With GGA-PBEsol, we obtain for CdHgZn2S2Se2 in P3m1 (1 + 1 superlattice) a formation energy of -0.54 eV per atom.
Calculations on Ag2CuAuPd2Sn2 in Pm (1 + 1 superlattice) with GGA-PBE (remark: doubtful: it includes the strain energy of another functional's geometry) yield a formation energy of -0.16 eV per atom.
With SevenNet-l3i5 (machine-learned potential), we obtain for rhombohedral Ni<sub>2</sub>CrTiSb<sub>2</sub> in R3m a formation energy of -0.32 eV per atom.
Calculations on orthorhombic Li<sub>3</sub>PSe<sub>2</sub>S<sub>2</sub> in Fmm2 (superlattice, 1/1 stacking) with GGA-PBE yield a formation energy of -0.85 eV per atom.
With GGA-PBEsol, we obtain for hexagonal Tl<sub>2</sub>AuAgO<sub>4</sub> in P-6m2 a formation energy of -0.45 eV per atom.
Calculations on monoclinic VNbSc<sub>2</sub>Si<sub>4</sub> in Pm (superlattice, 2/2 stacking) with GGA-PBE yield a formation energy of -0.66 eV per atom.
Calculations on monoclinic Ni<sub>2</sub>PtPdCo in Pc (superlattice, 2/2 stacking) with GGA-PBE (remark: doubtful: it includes the strain energy of another functional's geometry) yield a formation energy of 0.04 eV per atom.
Calculations on Fe2PtNi in P4/mmm with PET-OMat-S (machine-learned potential) yield a formation energy of -0.17 eV per atom.
With r²SCAN, we obtain for trigonal In<sub>3</sub>NPAs in P3m1 (remark: doubtful: it includes the strain energy of another functional's geometry) a formation energy of -0.10 eV per atom.
With r²SCAN, we obtain for trigonal Ga<sub>3</sub>SbAs<sub>2</sub> in P3m1 (remark: doubtful: it includes the strain energy of another functional's geometry) a formation energy of -0.34 eV per atom.
With AM05, we obtain for orthorhombic Ni<sub>2</sub>PdFe in Pmm2 (remark: doubtful: it includes the strain energy of another functional's geometry) a formation energy of -0.05 eV per atom.
Calculations on tetragonal Zr<sub>2</sub>CN in P4/nmm with GGA-PBE (remark: doubtful: it includes the strain energy of another functional's geometry) yield a formation energy of -1.42 eV per atom.